Simulation summary

[r²SCAN] flat, uncovered (0001) face of Al5Mo in the R-3c structure, ending in a layer of Al atoms, primitive surface unit cell: first interlayer spacing relaxation (negative if contracted) = 5.0 %
[r²SCAN with half a core hole] non-crystalline In-Zn oxide of metal composition In:Zn = 1:3, O atom (of a hydroxyl; neighbours Zn at 1.98 Å (which has 4 O), In at 2.28 Å (5 O); H at 0.987 Å; 0.99 Å from the defect) at interstitial H (charge +1; as a hydroxyl; nearest metals Zn at 2.3 Å, In at 2.7 Å, Zn at 2.7 Å, Zn at 2.8 Å and In at 2.8 Å) (remark: such values missed their lab check; a learned potential made the glass): O K-edge absorption onset shift relative to the same atom without the defect = 1.74 eV, centre-of-gravity shift of the O K-edge absorption spectrum with respect to the same atom in the defect-free cell = 1.22 eV
[PBEsol] Σ33 (225)[1-10] STGB in FCC Cu (remark: the same calculation in r2SCAN missed its lab check; may depend on the cell's size): excess energy of the grain boundary per unit area = 0.612 J/m^2
[rev-vdW-DF2] atomic Cl adsorbed on Ir(111) precovered with 7.8 Cl per nm², 1.03 nm² cell (remark: the search may have missed a lower arrangement of the layer): net adsorbate charge (Bader partitioning of the electron density) = -0.31 e, work-function difference between the surface with and without the adsorbate = 0.02 eV, highest-frequency harmonic mode of the adsorbate = 247 cm^-1
[DD-RSH-CAM] α-GeTe (space group R3m), Ta incorporated on the Ge sublattice (remark: spin-orbit coupling matters here, and is left out; less sure for a partly filled d or f shell; a charge may not be stable; this method missed its lab check): E(3+/+) - E_VBM = 0.02 eV, E_CBM - E(3+/+) = 0.52 eV
[optB88-vdW//rev-vdW-DF2] SiHCl adsorbed on Ni/Si-terminated NiSi(111) (remark: the same calculation in rev-vdW-DF2 missed its lab check): E_f [SiH4(g)/HCl(g)/H2(g) reference] = -1.65 eV
[r²SCAN+rVV10] HfF4(100), ligand transfer F* + SiCl(CH3)3 → Cl* + SiF(CH3)3, which hands Cl to a top Hf atom (originally bonded to 6 F), 1.52 nm² cell: length of the newly formed Cl-Hf bond in the product = 2.30 angstrom
[transition-state theory on ωB97M-V//r²SCAN+rVV10] amorphous SiO2 with 4.1 OH/nm², reaction OH* + imidazole → N2C3H3* + H2O, 10 Pa gas pressure, 1.45 nm² cell (remark: r2SCAN+rVV10 missed its lab check on sticking probabilities; one patch of a glass that a learned potential made; the reference surface relaxed to a lower form; the slab has a lower form): log10 of the reverse rate constant in s⁻¹ at 250 °C = 6.9, log10 of the reaction probability at 250 °C = -14.2
[r²SCAN] a-In–Ga–Zn–O with cation ratio In:Ga:Zn = 1:1:4, Zn atom (bonded to 4 O; 3.46 Å from the defect) at interstitial H (charge -1; as a hydroxyl; nearest metals Ga at 2.5 Å, Zn at 2.6 Å, Zn at 2.6 Å, In at 2.6 Å and Zn at 2.7 Å) (remark: not checked against measurements; a learned potential made the glass; it may ionize in a larger cell; metals trap two of the electrons, and in HSE06 such forms are almost never as stable as charge +1; without the cell's charged background, about 0.2 eV higher per unit of positive charge; with the core hole its sign may differ): initial-state contribution to the Zn 1s binding energy shift from the average over Zn atoms in the defect-free film = -0.08 eV, defect-induced initial-state shift in the Zn 1s binding energy of the same atom = -0.02 eV
[HSE06] zinc-blende Ge0.5Si0.5, Li incorporated on the Ge sublattice (remark: may be too deep; a charge may not be stable; a less sure level): E(+/0) - E_VBM = 0.05 eV, E_CBM - E(+/0) = 1.05 eV
[PBEsol] Fe (space group Im-3m), cleavage along a (110) plane doped with Ge at Fe sites, 4.55 Ge atoms/nm² (1 per 4 primitive in-plane cells), charge-neutral supercell, cleavage plane between atomic layers 1.97 Å apart, Ge in the crystal prior to cleavage: net Bader charge of germanium = -0.10 e, minimum Ge-Fe distance = 2.415 angstrom, μ(Ge) = 0.10 Bohr magnetons, out-of-plane expansion at the sheet = 0.06 angstrom
[ωB97X-D3(BJ)] gaseous Co(CO)(NO)(PH3)⁺, doublet, cation of: carbonyl(nitrosyl)(phosphine)cobalt: zero-point energy EZP = 1.156 eV
[r²SCAN-D4//ωB97X-D3(BJ)] the gas-phase ligand exchange Ru(C2H5)Cp(CO)2 + AlH3 → RuHCp(CO)2 + AlH2(C2H5) (remark: not checked against measurements): enthalpy change of the reaction at 298 K = -58.3 kJ mol⁻¹
[r²SCAN on HSE06 geometries] beta-Si3N4, Si vacancy defect, charge 0, spin 1, about Cs symmetry, nucleus: Si with 4 N at 1.70 to 1.74 Å, 1.7 Å from the atom with the most spin, mean of 2 alike (remark: the isotropic part lacks core polarization): ²⁹Si isotropic hyperfine coupling constant = 16.1 MHz, ²⁹Si anisotropic HFCC A_aniso (A∥ = A_iso + 2A_aniso) = -0.39 MHz
[RPBE] (3 3 10)[1-10] symmetric tilt GB in C11b-structured MoSi2 (remark: not checked against measurements): excess energy of the grain boundary per unit area = 1.973 J/m^2
[r²SCAN ΔSCF on r²SCAN+rVV10 geometries] 4H-SiC(0001) surface with each topmost Si atom capped by one H atom, O atom (in OH; bonded to H, and to Si of the surface; donating an H bond to O) of reacted H2O2 (split into OH (with H from the slab, on Si) and H2O (with no bond to the surface)), at a coverage of 1.02/nm² (remark: other products may be lower): O 1s binding energy (referenced to the vacuum level of the adsorbate-free surface, calibrated to one measured line) = 536.60 eV
[PBEsol] Si(100)-(2×1):H,NH2 (one of each per dimer, NH2 at the same end of every dimer in a row), band of the wag of NH2 bonded to Si (mixed with the Si-N stretch of NH2 bonded to Si; 4 modes per cell), cell area 1.2 nm²: intensity-weighted mean harmonic frequency = 521 cm^-1
[scalar-relativistic r²SCAN] neutral Mn atom interacting with a neutral Tl atom in vacuum, lowest-energy spin-unrestricted solution found: net number of unpaired electrons at 0.8 Å = 0.00, net number of unpaired electrons at 0.9 Å = 0.00, net number of unpaired electrons at 1.1 Å = 4, net number of unpaired electrons at 1.2 Å = 6, net number of unpaired electrons at 1.3 Å = 6
[r²SCAN with semicore states] amorphous In-Ga-Zn oxide (In:Ga:Zn = 2:1:1), O atom (bonded to 2 In, 1 Ga and 1 Zn at 1.87 to 2.43 Å), defect-free, quenched sample 3 (remark: such values missed their lab check; a learned potential made the glass): ¹⁷O C_Q = -2.73 MHz
[optB88-vdW//rev-vdW-DF2] Mo(CH2CHCH2)* + O* -> Mo(CH2CCH2)* + OH* on Mo (321) (remark: this method puts whole depositions too far uphill): reaction energy for separately adsorbed reactants and products = 0.66 eV
[CCSD(T)//ωB97X-D3(BJ)] gaseous InBr3(C2H4), name: tribromo(ethylene)indium (remark: not checked against measurements): vertical ionization potential = 10.45 eV, adiabatic ionization energy (AIE) = 9.66 eV, electron affinity (vertical) = 0.68 eV, adiabatic electron affinity EA_ad = 1.99 eV, negative-ion vertical detachment energy = 3.17 eV
[HSE06 on r²SCAN geometries] a-InGaZnO4 cooled at a rate of 270 × 10¹² K/s, O atom (bonded to 2 In and 1 Ga; to 3 In and 1 Ga without the defect; 3.66 Å from the defect) at interstitial H (charge +1; as a hydroxyl; nearest metals Ga at 2.4 Å, Ga at 2.6 Å, In at 2.7 Å, In at 2.8 Å and Ga at 2.9 Å) (remark: such values missed their lab check; a learned potential made the glass): ¹⁷O C_Q = 3.74 MHz
[harmonic transition-state theory on r²SCAN+rVV10//rev-vdW-DF2] surface reaction Rh(C2H5)(PF3)2_ads → Rh(PF3)2_ads + C2H5_ads at the Al/Rh-terminated (110) surface of RhAl (remark: the same calculation in rev-vdW-DF2 missed its lab check on barriers): log10 of the forward rate coefficient in s⁻¹ at 200 °C = 9.9, log10 of the forward rate coefficient in s⁻¹ at 300 °C = 10.4, log10 of the forward rate coefficient in s⁻¹ at 400 °C = 10.8, base-10 logarithm of the per-site reverse rate constant in s⁻¹ at 300 °C and unit coverages = 6.6
[r²SCAN with semicore states] amorphous In-Ga oxide (In:Ga = 1:2), O atom (bonded to 2 In and 1 Ga at 1.82 to 2.15 Å) (the lower in coupling of 2 such), defect-free, quenched sample 2 (remark: such values missed their lab check; a learned potential made the glass): ¹⁷O C_Q = 4.07 MHz